DFT results

At the r²SCAN+rVV10 level, one P atom on free-standing monolayer 1H-WSe2 with two Se vacancies, one in each face and as close as they can be (at the transition state for passing through) (remark: bonds of the sheet break open) shows a frozen-sheet ν̃_harm of the highest guest mode of 488 1/cm, a 2nd highest harmonic vibrational frequency of the guest (sheet fixed) of 451 1/cm and a harmonic wavenumber of the guest with the sheet held still, 3rd highest mode, negative if imaginary of -228 1/cm.
According to r²SCAN+rVV10, one He atom on free-standing graphene with a trivacancy (at the transition state for passing through) has a frozen-sheet ν̃_harm of the highest guest mode of 836 1/cm, a 2nd highest harmonic vibrational frequency of the guest (sheet fixed) of 573 1/cm and a magnitude of the imaginary frequency along the path for a fixed sheet of 406 1/cm.
At the r²SCAN+rVV10 level, one H2S molecule on free-standing monolayer h-BN with a ten-atom hole (two fused rings) whose 8 rim atoms each carry one H (the relaxed defect's two sides differ, and one is called the upper, at the transition state for passing through) shows a frozen-sheet ν̃_harm of the highest guest mode of 2708 1/cm, a 2nd highest harmonic vibrational frequency of the guest (sheet fixed) of 2636 1/cm, a 3rd highest harmonic vibrational frequency of the guest (sheet fixed) of 1185 1/cm, a 4th highest harmonic vibrational frequency of the guest with the sheet fixed of 327 1/cm, a 5th highest harmonic vibrational frequency of the guest with the sheet fixed of 202 1/cm and a 6th highest harmonic vibrational frequency of the guest with the sheet fixed of 156 1/cm.
At the r²SCAN+rVV10 level, Si/h-BN (one atom on a pristine free-standing monolayer) (at the transition state for passing through) (remark: bonds of the sheet break open) shows a frozen-sheet ν̃_harm of the highest guest mode of 645 1/cm, a 2nd highest harmonic vibrational frequency of the guest (sheet fixed) of 468 1/cm and a 3rd highest harmonic vibrational frequency of the guest (sheet fixed) of 192 1/cm.
According to r²SCAN+rVV10, a single F atom on free-standing single-layer 1H-MoS2 with a monovacancy in the upper S plane (where it lands from above) has a frozen-sheet ν̃_harm of the highest guest mode of 386 1/cm, a 2nd highest harmonic vibrational frequency of the guest (sheet fixed) of 330 1/cm and a 3rd highest harmonic vibrational frequency of the guest (sheet fixed) of 224 1/cm.
According to r²SCAN+rVV10, single P atom on free-standing 1H-MoS2 (monolayer), O_S substitutional defect on the upper face (where it lands from above) has a frozen-sheet ν̃_harm of the highest guest mode of 475 1/cm, a 2nd highest harmonic vibrational frequency of the guest (sheet fixed) of 282 1/cm and a 3rd highest harmonic vibrational frequency of the guest (sheet fixed) of 154 1/cm.